Calculated properties

r2SCAN+rVV10 predicts that Pt(MeCp)Me3 adsorbed on fluorinated monoclinic ZrO2(-111), with 18.0 F per nm² (coverage 0.75 per nm², intact) (remark: the surface is metastable, as it has a lower form; a bond of the surface opens) has a shortest bond from adsorbate H to surface Zr of 2.53 angstrom, a largest change in Pt-C bond length on adsorption of -0.056 angstrom, a largest change in C-H bond length on adsorption of 0.016 angstrom and a largest Δr(C–C) upon adsorption of 0.010 angstrom. r2SCAN+rVV10 gives SiH4 adsorbed on bare ZrN(100) (coverage 0.73 per nm², intact) (remark: the program warned about an electronic state) a shortest bond from adsorbate H to surface Zr of 2.27 angstrom, a shortest bond from adsorbate Si to surface N of 1.74 angstrom and a largest change in Si-H bond length on adsorption of 0.114 angstrom.